DFT results

Y4PdZn2Al (R-3m), (10-10) surface, 4.3 Å film | HSEsol | work function: 3.17 eV
WNb, (010) surface slab, ≈11-Å-thick layer, film plane {100} in the underlying cubic frame | hybrid DFT (HSE06) | work function: 3.77 eV
IrAsTe(1 0 0) (Pmn2₁, no. 31), 13.8 Å thick film | DFT (r2SCAN) | work function: 4.93 eV
Al₂ZnY₈(1 0 0) (C2/m, no. 12), 8.8 Å thick film | hybrid DFT (HSE06) | work function: 3.23 eV
W₃Ta₅(1 1 0) (P4/mmm, no. 123), 6.8 Å thick film | DFT (r2SCAN) | work function: 4.84 eV
TaZrSi(0 0 1) (I4/mmm, no. 139), 21.9 Å thick film | GAM | work function: 2.98 eV
PtIr₅(1 1 0) (P4/mmm, no. 123), 7.7 Å thick film | r2SCAN+SOC | work function: 5.62 eV
orthorhombic NiGe (Pnma), (010) surface, 5.1 Å film | r2SCAN+rVV10 | work function: 4.61 eV
Sr2TcO4 (I4/mmm), (001) surface, 19.2 Å film | DFT-PBEsol | work function: 2.05 eV
Ga₂CuAuLa(1 1 0) (P4/nmm, no. 129), 4.3 Å thick film | optB88-vdW | work function: 3.79 eV
CuPd₃Ba₃, (001) surface slab, with a thickness of about 15 Å, orientation given in the ordered crystal's own axes | hybrid DFT (HSE06) | work function: 2.42 eV
Zn₂AuTi(1 1 0) (F4̄3m, no. 216), 8.8 Å thick film | BEEF-vdW | work function: 4.67 eV
PtNbS₂Te₂, 2D sheet | rSCAN (remark: doubtful) | work function: 4.66 eV
Ni₃V(1 0 0) (Pmmn, no. 59), 4.0 Å thick film | DFT (LDA) | work function: 5.15 eV
BaRh2In5, (010) film, about 8 Å thick (on the ordered crystal's own axes), with Mg for the outermost In | DFT-PBEsol | work function: 3.29 eV
Pt₆Y₂P(0001) (R3̄m, no. 166), 11.3 Å thick film | r2SCAN+SOC | work function: 4.75 eV
Pt₂SSe₃, aluminum-for-platinum substitution (Al_Pt) (next to 6 Se) in a sheet, 1 in every 12 substituted | DFT (r2SCAN) (remark: doubtful) | work function: 6.22 eV
Al₃La₃Si(0 1 0) (Imm2, no. 44), 8.8 Å thick film | DFT (LDA) | work function: 3.36 eV
ZrCoCu2 (I4/mmm), (100) surface, 5.4 Å film | DFT (r2SCAN) | work function: 4.14 eV
Si2Te3, neutral Si vacancy (4-fold site) in a sheet, 30-atom cell | DFT (r2SCAN) | work function: 4.73 eV
NbSe5, sheet | r2SCAN-L (remark: doubtful) | work function: 4.29 eV
Ag₈Y(1 0 0) (I4/mmm, no. 139), 8.8 Å thick film | hybrid DFT (HSE06) | work function: 4.24 eV
BiZnCu(1 1 0) (F4̄3m, no. 216), 4.4 Å thick film | DFT (r2SCAN) | work function: 3.34 eV
Ga₄Rh(0 0 1) (P4̄2₁c, no. 114), 9.7 Å thick film | DFT (r2SCAN) | work function: 4.52 eV
Au2Cu3In (P-62m), (10-10) surface, 17.0 Å film | optPBE-vdW | work function: 5.01 eV
PtTaS₂Se₂ (Cm, no. 8), 2D sheet, layer count 1 | BEEF-vdW (remark: doubtful) | work function: 5.09 eV
Sn₇In₂(101̄1) (P3̄1m, no. 162), 8.5 Å thick film | DFT (r2SCAN) | work function: 4.00 eV
Sn₂NiMg(1 0 0) (Cmmm, no. 65), 11.5 Å thick film | DFT (r2SCAN) | work function: 4.16 eV
GaMg₈(0 0 1) (I4/mmm, no. 139), 6.6 Å thick film | hybrid DFT (HSE06) | work function: 3.46 eV
BiZnTi(0 0 1) (I4/mmm, no. 139), 13.7 Å thick film | hybrid DFT (HSE06) | work function: 4.09 eV
NbRbCs₂OF₅(1 0 0) (I4mm, no. 107), 6.6 Å thick film | hybrid DFT (HSE06) | work function: 1.87 eV
NiRhY₃(0 1 0) (P2₁/m, no. 11), 7.9 Å thick film | DFT-PBEsol | work function: 3.11 eV